First-principles data

| compound | symmetry | method | result |
|---|---|---|---|
| BeHgTe₂ | Pmc2₁ | hybrid DFT (HSE06) | theoretical Eg^dir 1.50 eV; theoretical electronic band gap Eg with SOC included 1.16 eV; theoretical SOC-corrected minimum direct gap 1.28 eV |
| ZnGdFrS₃ | Cmcm | hybrid DFT (HSE06) | theoretical Eg^dir 3.69 eV; theoretical electronic band gap Eg with SOC included 3.59 eV |
| InPbTl₂Br₆ | R3 | hybrid DFT (HSE06) | theoretical Eg^dir 0.65 eV |
| TaPuCe₂N₅ | Cmc2₁ | hybrid DFT (HSE06) | theoretical Eg^dir 0.94 eV |
| Ca11InSb9 | Iba2 | hybrid DFT (HSE06) | theoretical Eg^dir 1.38 eV; theoretical electronic band gap Eg with SOC included 1.25 eV; theoretical SOC-corrected minimum direct gap 1.33 eV |
| Ba₃GeO₅ | R3m | hybrid DFT (HSE06) | theoretical Eg^dir 4.10 eV; theoretical electronic band gap Eg with SOC included 4.09 eV |
| Ruddlesden–Popper Nb₂SrLi₂O₇ | I4/mmm | hybrid DFT (HSE06) | theoretical Eg^dir 3.47 eV; theoretical electronic band gap Eg with SOC included 2.98 eV |
| Ti₂MnO₅ | Cmcm | hybrid DFT (HSE06) | theoretical Eg^dir 2.87 eV |
| Ba2OBr2 | Ibam | hybrid DFT (HSE06) | theoretical Eg^dir 4.59 eV; theoretical electronic band gap Eg with SOC included 4.41 eV |
| Cu₂RbCsF₈ | I-4 | hybrid DFT (HSE06) | theoretical Eg^dir 3.93 eV; theoretical electronic band gap Eg with SOC included 3.90 eV |
| AlScSr₂O₅ | Cmc2₁ | hybrid DFT (HSE06) | theoretical Eg^dir 5.71 eV; theoretical electronic band gap Eg with SOC included 5.62 eV |
| C₃₅H₂₄N₂O₁₄Rh₂ | P-1 | hybrid DFT (HSE06) | theoretical Eg^dir 2.82 eV; theoretical electronic band gap Eg with SOC included 2.77 eV |
| PuCaO₂I | P2₁/m | hybrid DFT (HSE06) | theoretical Eg^dir 3.00 eV |
| Ba₂AsF₇ | C2/c | hybrid DFT (HSE06) | theoretical Eg^dir 7.03 eV; theoretical electronic band gap Eg with SOC included 6.97 eV |
| BeCN₂ | I-4m2 | hybrid DFT (HSE06) | theoretical Eg^dir 5.51 eV; theoretical electronic band gap Eg with SOC included 5.00 eV |
| Ge₂SiSe₆ | C2/c | r2SCAN+rVV10 | theoretical Eg^dir 1.39 eV |